[mBEEF] CsPbTlCl6 (P312), +1% biaxial strain in the (11-20) plane: energy relative to the unstrained structure = 0.103 meV atom⁻¹, average of the two in-plane principal stresses (tension taken as positive) = 0.100 GPa
[DFT-HSE06] Na₂SiTeO₆ (R3, No. 146): electron band mass = 0.52 m0